* anatase TiO2 [I41/amd], vanadium (V, which isn't a vacancy) on Ti's site, charge -1, spin 1, about C2v symmetry, nucleus: Ti with 6 O at 1.88 to 1.99 Å, 3.75 Å from the atom with the most spin, mean of 2 alike: DD-PBE0 on HSE06 geometries (remark: hardly checked against measurements for such a metal) ⁴⁷Ti isotropic hyperfine coupling constant 0.92 MHz, dipolar hyperfine constant T for ⁴⁷Ti (A∥ = a_iso + 2T) 0.21 MHz
* ferroelectric orthorhombic HfO₂, substitutional Ti impurity at the Hf site neighboring a H interstitial defect, charge -2, spin 1/2, about C1 symmetry, nucleus: Ti with 7 O at 2.08 to 2.47 Å, part of the defect and with the most spin: DD-PBE0 on HSE06 geometries (remark: transition-metal guests' couplings missed their lab check; much of the isotropic part may be the PAW potential's error; the electron may be partly the host's own; the orbital term is left out, and may be large) ⁴⁷Ti isotropic hyperfine coupling constant 44.8 MHz
* 4H-SiC [No. 186], substitutional S impurity at the C site neighboring a substitutional Ti impurity at the Si site, 4H polytype, charge 0, spin 1, on the quasi-cubic site of C and the quasi-cubic site of Si, about C3v symmetry, nucleus: Ti with 4 C at 2.05 to 2.50 Å and 1 S at 2.31 Å, part of the defect and with the most spin: HSE (remark: transition-metal guests' couplings missed their lab check; much of the isotropic part may be the PAW potential's error; the orbital term is left out, and may be large) ⁴⁷Ti isotropic hyperfine coupling constant 24.6 MHz
* zincblende GaAs [No. 216], substitutional Ti impurity at the Ga site, charge 0, spin 1/2, about D2d symmetry, nucleus: Ti with 4 As at 2.51 to 2.52 Å, part of the defect and with the most spin: HSE (remark: transition-metal guests' couplings missed their lab check; much of the isotropic part may be the PAW potential's error; the orbital term is left out, and may be large) ⁴⁷Ti isotropic hyperfine coupling constant 25.7 MHz
* hafnon (HfSiO₄), substitutional Ti impurity at the Hf site, charge -2, spin 1, about Cs symmetry, nucleus: Ti with 8 O at 2.12 to 2.71 Å, part of the defect and with the most spin: HSE (remark: transition-metal guests' couplings missed their lab check; much of the isotropic part may be the PAW potential's error; the orbital term is left out, and may be large) ⁴⁷Ti isotropic hyperfine coupling constant 44.6 MHz
* monoclinic ZrO₂, substitutional F impurity at the O site neighboring a substitutional Ti impurity at the Zr site, charge 0, spin 1/2, on the O site with 3 Zr at a mean 2.09 Å, about C1 symmetry, nucleus: Ti with 6 O at 2.03 to 2.27 Å and 1 F at 2.14 Å, part of the defect and with the most spin: HSE (remark: transition-metal guests' couplings missed their lab check; much of the isotropic part may be the PAW potential's error; the orbital term is left out, and may be large) ⁴⁷Ti isotropic hyperfine coupling constant 45.5 MHz
* β-Si₃N₄, substitutional Mg impurity at the Si site neighboring a substitutional Ti impurity at the Si site, charge -1, spin 1/2, about C1 symmetry, nucleus: Ti with 4 N at 1.77 to 1.91 Å, part of the defect, 4.59 Å from the atom with the most spin: r2SCAN on HSE06 geometries (remark: transition-metal guests' couplings missed their lab check; in a test radical the isotropic part was over 25% off the all-electron value) ⁴⁷Ti isotropic hyperfine coupling constant 0.16 MHz, dipolar hyperfine constant T for ⁴⁷Ti (A∥ = a_iso + 2T) -0.03 MHz
* wurtzite AlN [No. 186], substitutional Ge impurity at the Al site neighboring a substitutional Ti impurity at the Al site, charge +1, spin 1/2, about Cs symmetry, nucleus: Ti with 4 N at 1.95 to 2.11 Å, part of the defect and with the most spin: DD-PBE0 on HSE06 geometries (remark: transition-metal guests' couplings missed their lab check; much of the isotropic part may be the PAW potential's error; the orbital term is left out, and may be large) ⁴⁷Ti isotropic hyperfine coupling constant 36.5 MHz